Calculated properties

LAK on r2SCAN geometries run on amorphous InGaZnO4 quenched at 3 K/ps, Zn atom (with a share of the trapped electrons; neighbours O at 1.95, 1.99 and 2.04 Å; nearest metal Zn at 2.47 Å; 1.82 Å from the defect) at an O vacancy (charge 0; the missing O was bonded to 1 Ga and 3 Zn; nearest metals Ga at 1.6 Å, Zn at 1.8 Å, Zn at 1.8 Å, Zn at 3.1 Å and Ga at 3.4 Å) (remark: such values missed their lab check; a learned potential made the glass) finished: C_Q(⁶⁷Zn) = -15.8 MHz, electric field gradient asymmetry parameter = 0.31